Compound & Symmetry & System & experiment & Theory & Remark & Result \\
\hline
orthorhombic potassium iodate & Pmn2$_1$, orthorhombic & - & KIO3 (P1): optical gap = 4.02 eV (single crystal, 298 K, optical absorption edge) & r2SCAN & - & calculated minimum vertical band gap 2.797 eV \\
trigonal C4 Si1 Ta1 Zr2 & P3m1, trigonal & -1.5% biaxial strain in the (11-20) plane & - & r2SCAN & without LO-TO splitting & maximum zone-center phonon frequency (no LO-TO splitting) 761 cm-1 \\
orthorhombic tin dioxide & Pbca, orthorhombic & +1% biaxial strain in the (001) plane & unstrained SnO2 (rutile, P42/mnm): highest zone-centre phonon = 776 cm⁻¹ (B2g Raman) & PBEsol & without LO-TO splitting & maximum zone-center phonon frequency (no LO-TO splitting) 691 cm-1 \\
orthorhombic ordered Li$_{0.5}$Na$_{0.5}$NbO$_3$ & Pmm2, orthorhombic & - & - & MACE-MPA-0 (machine-learned potential) & - & min. optical phonon freq. at Γ (imag. as negative) 79.02 cm-1 \\